r2SCAN meta-GGA run on Ti5Si3 (P63/mcm), V in solid solution, chemical potentials bounded by the elemental phases or spontaneous vacancy formation, competing compounds not considered (remark: this method missed its lab check) finished: equilibrium activation energy of diffusion by Ti vacancies, from its most stable site (Ti-rich) = 6.02 eV, equilibrium activation energy of diffusion by Ti vacancies, from its most stable site (Si-rich) = 4.71 eV
r2SCAN+rVV10 on rev-vdW-DF2 geometries run on bare tetragonal SrTiO3(001), SrO-ended, ordered monolayer of the alcohol C8H18O (R-OH → RO* + H*, R = octyl, H* on a surface anion), molecules packed at 3.3 per nm², 1 to a cell (remark: not checked against measurements) finished: reaction energy per molecule (from the uncoated surface and the gas, negative if favourable) = -1.98 eV
harmonic transition-state theory on RPBE//rev-vdW-DF2 run on the reaction Ta(NH3)I* → Ta(NH2)(HI)* on N-terminated ε-TaN(10-11) (remark: the path's real top is probably higher; only an estimate, as no saddle converged) finished: log10 of the forward rate constant in s⁻¹ (200 °C) = -3.8, log10 of the forward rate constant in s⁻¹ (300 °C) = -0.9, log10 of the forward rate constant in s⁻¹ (400 °C) = 1.1, log10 of the backward rate constant in s⁻¹ (300 °C) = 10.9
PBE0-D3(BJ)//ωB97X-D3(BJ) run on gas-phase ligand exchange via proton transfer ReCl5 + CH3CH(CH3)OH → Re(CH3CH(CH3)O)Cl4 + HCl (remark: the same calculation in ωB97M-V missed its lab check on activation energies; strong spin-orbit coupling is left out) finished: activation enthalpy at 298 K (from separated reactants, triplet path) = -9.6 kJ/mol